Simulation summary

Fr₄PtO₄ (#87)
functional: r2SCAN+rVV10
DOS at the Fermi level: 0.36 per eV per atom

Mn4ZnSiC2 (P-6m2)
functional: r²SCAN
rigidity modulus: 86.5 GPa
E-modulus: 222 GPa
transverse contraction ratio: 0.28
crystal density: 6.41 g cm⁻³
incompressibility K: 169 GPa
elastic anisotropy index Aᵁ: 0.08

Ru2FeSi (Fm-3m)
functional: r²SCAN
color coordinate L*: 78
a*: 2
CIELAB yellow-blue coordinate b*: -4
C*: 4

CsCl-type thallium iodide
functional: r2SCAN+rVV10
energy separation ΔE to the next valence band: 0.34 eV

CsKPdTe2 (Imm2)
functional: HSE06
theoretical minimum direct band gap: 2.10 eV
theoretical band-gap energy (incl. SOC): 1.02 eV
theoretical minimum direct band gap with spin-orbit coupling: 1.95 eV

Mg₃Ti₂O₇ (#36)
functional: r²SCAN
3d orbital population per Ti atom (occupied states): 2.0
centroid of the occupied Ti 3d PDOS (E_VBM = 0): -3.09 eV
2p orbital population per O atom (occupied states): 5.2
centroid of the occupied O 2p PDOS (E_VBM = 0): -2.04 eV

Cs₃Cd₂PaO₆ (#164)
functional: r²SCAN
electron DOS mass m_de: 1.0 m₀
effective density of states in the conduction band at room temperature: 2.7e+19 cm⁻³
gap to the next-higher conduction band: 1.36 eV
hole effective mass: 1.8 m₀
hole DOS mass m_dh: 3.1 m₀
effective DOS N_v (T = 300 K): 1.4e+20 cm⁻³

orthorhombic LaCu₆
functional: r²SCAN
La-5d N(E_F) per eV per La atom: 0.85
La-4f N(E_F) per eV per La atom: 0.11
Cu-3d N(E_F) per eV per Cu atom: 0.10

CaCuScTeS₂ (#63)
functional: r²SCAN
magnitude of the Cu quadrupole coupling constant: 15.8 MHz
highest nuclear quadrupole resonance frequency of copper: 8.05 MHz
electric field gradient (EFG) V_zz at scandium nuclei: 1.97 ×10²¹ V/m²
Sc quadrupolar asymmetry parameter η_Q: 0.45
magnitude of the Sc quadrupole coupling constant: 10.5 MHz
highest nuclear quadrupole resonance frequency of scandium: 2.20 MHz

Ba3Al10GeO20 (C2/m)
functional: r²SCAN
compression modulus: 136 GPa

TaOI₂Cl (#12)
functional: r2SCAN+rVV10 shifted to the HSE06 gap
refractive index n at 589 nm for polarisation normal to (100): 2.55
refractive index for 589 nm light polarised parallel to the b-axis: 2.59
real part of the refractive index for E ∥ c at 589 nm: 3.13

Na₂SrPaF₈ (#119)
functional: r²SCAN
minimum Pa–F interatomic distance: 2.31 Å
minimum Na–F interatomic distance: 2.46 Å
minimum Sr–F interatomic distance: 2.47 Å

W₂CoIr₅ (#38)
functional: r²SCAN
rigidity modulus: 184 GPa
E-modulus: 470 GPa
transverse contraction ratio: 0.27
crystal density: 20.4 g cm⁻³
incompressibility K: 347 GPa
elastic anisotropy index Aᵁ: 0.09

Na3Pb2NbSe6 (C2/m)
functional: r2SCAN+rVV10
hull distance: 11 meV/atom
cohesive energy: 3.70 eV/atom
crystal density: 5.77 g cm⁻³
ΔE_f with SOC: -0.948 eV/atom

TaO₂(OH) (#1)
functional: r²SCAN
m_h* at 14° from [11̄1]: 2.0 m₀
m_h* at 19° from [011]: 2.7 m₀
m_h* at 5° from [110]: 8.2 m₀

BaSn₂BrF₅ (#129)
functional: r²SCAN
CBM effective mass: 0.56 m₀

Ti₅P₂ (#15)
functional: r²SCAN
mean atomic volume: 15 Å³/atom

diniobium nitride (#58)
functional: r²SCAN
mean atomic volume: 13 Å³/atom

Ba₂LuSbO₆ (#225)
functional: HSE06
theoretical minimum direct band gap: 5.41 eV
theoretical band-gap energy (incl. SOC): 5.41 eV
theoretical minimum direct band gap with spin-orbit coupling: 5.41 eV

Li₃Rh₃GeO₈ (#166)
functional: r²SCAN
mean atomic volume: 10 Å³/atom

Zr₆MoIn₅ (#10)
functional: r²SCAN
Zr-4d N(E_F) per eV per Zr atom: 1.04
Mo-4d N(E_F) per eV per Mo atom: 0.58
In-5s N(E_F) per eV per In atom: 0.020
In-5p N(E_F) per eV per In atom: 0.22

Ge₂TeSe (#26)
functional: HSE06
theoretical electronic band gap: 0.5 eV

Tl₂Te₂O₅ (#14)
functional: r2SCAN+SOC
valence-band spin splitting Δ_v: 0.00 meV
VB spin-splitting coefficient α: 0.00 eV Å
magnitude of the conduction-band spin splitting: 0.00 meV
conduction-band spin-splitting coefficient α: 0.00 eV Å

Tl₃Al₂(PO₄)₃ (#62)
functional: r²SCAN
m_e* along a: 0.49 m₀
m_e* along c: 0.76 m₀
electron effective mass along b: 4.0 m₀

AgSbBr₄ (#15)
functional: r2SCAN+rVV10 shifted to the HSE06 gap
long-wavelength refractive index: 2.38
electronic contribution to the dielectric constant: 5.65
refractive index at 589 nm: 2.59
long-wavelength Δn: 0.324
refractive-index anisotropy at 589 nm: 0.522
V_d: 7.3

K₃Sr₃AlP₄ (#186)
functional: r2SCAN+SOC
valence-band spin splitting Δ_v: 0.00 meV
VB spin-splitting coefficient α: 0.06 eV Å
magnitude of the conduction-band spin splitting: 0.00 meV

Tl₂SnClF₅ (#107)
functional: HSE06
theoretical electronic band gap: 4.9 eV

Sc₃Zr₂Co₂ (#12)
functional: r²SCAN
elastic tensor component C46: 3.6 GPa

YNi2Ir3 (P6/mmm)
functional: HSE06
theoretical electronic band gap: 0.0 eV

Y₂CuAl (#38)
functional: r²SCAN
minimum Cu–Al interatomic distance: 2.63 Å
minimum Y–Al interatomic distance: 3.04 Å
minimum Y–Cu interatomic distance: 3.04 Å

C₁₄H₁₆O₈S (#4)
functional: r2SCAN+SOC
valence-band spin splitting Δ_v: 0.00 meV
magnitude of the conduction-band spin splitting: 0.00 meV

Cs₄CdNi₃F₁₂ (#166)
functional: r2SCAN+U
mean-field ordering temperature: 17 K
Curie–Weiss θ: 8.9 K
energy width of the spin-wave spectrum: 8.7 meV
speed of the fastest magnons: 0.74 km/s